Simulation summary

Formula, Symmetry, Case, Method, Result
RaRhF₆, "R3̄m, #166", "(112̄0) face, 3.8 Å thick", GGA-PBEsol, maximum spin magnetic moment on a single atom 0.588 Bohr magnetons
MnAl₅, "P6̄2m, #189", "(101̄0) face, 4.0 Å thick", r2SCAN+SOC, maximum spin magnetic moment on a single atom 3.444 Bohr magnetons; largest absolute orbital contribution to an atom's magnetic moment 0.014 Bohr magnetons